First-principles data

With HSE06 ΔSCF on r²SCAN geometries, we obtain for a hydroxyl's O at interstitial H (charge -1; with two electrons trapped on metals) in amorphous InGaZnO4 generated with a cooling rate of 270 K/ps (remark: a learned potential made the glass; some sites may ionize in a larger cell; some sites aren't minima in HSE06; most sites include a lasting rearrangement of the glass; most sites are probably less stable than at charge +1) an intersite spread in the chemical shift of the O 1s photoelectron binding energy (1σ, 34 sites) of 0.54 eV.

Calculations on the O atom (of those within 4 Å) whose 1s level changes most at interstitial H (charge -1) in a-In-Zn-O (cation ratio In:Zn = 2:1) with LAK ΔSCF on r²SCAN geometries (remark: not checked against measurements; a learned potential made the glass; some sites may ionize in a larger cell; some sites aren't minima in HSE06; some sites include a lasting rearrangement of the glass; most sites probably have a lower form) yield an intersite spread in the chemical shift of the O 1s photoelectron binding energy (1σ, 33 sites) of 0.38 eV.

Calculations on a hydroxyl's O at interstitial H (charge +1) in amorphous Ga-Zn oxide (Ga:Zn = 1:5) with r²SCAN ΔSCF (remark: a learned potential made the glass; some sites include a lasting rearrangement of the glass) yield an intersite spread in the chemical shift of the O 1s photoelectron binding energy (1σ, 28 sites) of 0.42 eV.

With HSE06 ΔSCF on r²SCAN geometries, we obtain for a hydroxyl's O at an O vacancy holding two H (charge +2) in amorphous phase of In-Ga-Zn-O with 3:1:2 cation stoichiometry (remark: a learned potential made the glass; some sites include a lasting rearrangement of the glass) an intersite spread in the chemical shift of the O 1s photoelectron binding energy (1σ, 7 sites) of 0.39 eV.

Calculations on a hydroxyl's O at interstitial H (charge +1) in a-Ga-Zn-O (cation ratio Ga:Zn = 1:1) with HSE06 ΔSCF on r²SCAN geometries (remark: a learned potential made the glass; some sites include a lasting rearrangement of the glass) yield an intersite spread in the chemical shift of the O 1s photoelectron binding energy (1σ, 32 sites) of 0.36 eV.

With LAK ΔSCF on r²SCAN geometries, we obtain for the O atom (of those within 4 Å) whose 1s level changes most at an O vacancy holding one H (charge -1; with two electrons trapped on metals) in amorphous In-Ga-Zn oxide (In:Ga:Zn = 3:1:1) (remark: not checked against measurements; a learned potential made the glass; most sites may ionize in a larger cell; some sites aren't minima in HSE06; some sites include a lasting rearrangement of the glass; most sites are probably less stable than at charge +1) an intersite spread in the chemical shift of the O 1s photoelectron binding energy (1σ, 30 sites) of 0.51 eV.